First-principles data

compound & space group & theory & remark & result \\
\hline
NiRhF$_6$ & R$\bar{3}$ & r2SCAN+U & - & second-order elastic constant C$_{11}$ 78.0 GPa; second-order elastic constant C$_{12}$ 6.1 GPa; second-order elastic constant C$_{13}$ 40.2 GPa; second-order elastic constant C$_{33}$ 107 GPa; second-order elastic constant C$_{44}$ 53.7 GPa; second-order elastic constant C$_{14}$ -23.6 GPa \\
LaPt2Cu & R-3m & DFT (r2SCAN) & - & second-order elastic constant C$_{11}$ 247 GPa; second-order elastic constant C$_{12}$ 113 GPa; second-order elastic constant C$_{13}$ 102 GPa; second-order elastic constant C$_{33}$ 227 GPa; second-order elastic constant C$_{44}$ 41.0 GPa; second-order elastic constant C$_{14}$ 5.9 GPa \\
SrAl2GeO6 & C2/c & DFT (r2SCAN) & - & second-order elastic constant C$_{46}$ 13.2 GPa \\
Zr2VSe4 & C2/m & DFT (r2SCAN) & - & second-order elastic constant C$_{46}$ 13.3 GPa \\
C$_{11}$H$_{12}$O$_6$ & P$\bar{1}$ & r2SCAN+rVV10 & - & second-order elastic constant C$_{45}$ -4.1 GPa; second-order elastic constant C$_{46}$ -2.3 GPa; second-order elastic constant C$_{56}$ 3.9 GPa \\
fergusonite LaNbO$_4$ & C2/c & DFT (r2SCAN) & - & second-order elastic constant C$_{44}$ 49.8 GPa; second-order elastic constant C$_{55}$ 46.6 GPa; second-order elastic constant C$_{66}$ 31.8 GPa; second-order elastic constant C$_{15}$ 45.5 GPa; second-order elastic constant C$_{25}$ 10.4 GPa; second-order elastic constant C$_{35}$ -16.8 GPa \\
CoSeO3·H2O & P21/c & r2SCAN+U+rVV10 & - & second-order elastic constant C$_{44}$ 15.0 GPa; second-order elastic constant C$_{55}$ 15.6 GPa; second-order elastic constant C$_{66}$ 25.2 GPa; second-order elastic constant C$_{15}$ -0.2 GPa; second-order elastic constant C$_{25}$ 3.0 GPa; second-order elastic constant C$_{35}$ -3.0 GPa \\
Y$_8$NiZn$_2$ & C2/m & DFT (r2SCAN) & - & second-order elastic constant C$_{11}$ 78.6 GPa; second-order elastic constant C$_{12}$ 36.7 GPa; second-order elastic constant C$_{13}$ 40.6 GPa; second-order elastic constant C$_{22}$ 83.1 GPa; second-order elastic constant C$_{23}$ 34.8 GPa; second-order elastic constant C$_{33}$ 79.9 GPa \\
FeCuSb$_4$ & P2/m & DFT (r2SCAN) & - & second-order elastic constant C$_{44}$ 31.0 GPa; second-order elastic constant C$_{55}$ 57.8 GPa; second-order elastic constant C$_{66}$ 46.5 GPa; second-order elastic constant C$_{15}$ 3.2 GPa; second-order elastic constant C$_{25}$ -6.3 GPa; second-order elastic constant C$_{35}$ -7.0 GPa \\
Ti$_4$O$_7$ & P1 & r2SCAN+U & - & second-order elastic constant C$_{45}$ -0.5 GPa; second-order elastic constant C$_{46}$ 4.4 GPa; second-order elastic constant C$_{56}$ -8.8 GPa \\
scheelite LuNbO$_4$ & - & DFT (r2SCAN) & elastically unstable & second-order elastic constant C$_{16}$ 51.5 GPa \\
ScInS$_3$ & P2$_1$/m & r2SCAN+rVV10 & - & second-order elastic constant C$_{46}$ 8.8 GPa \\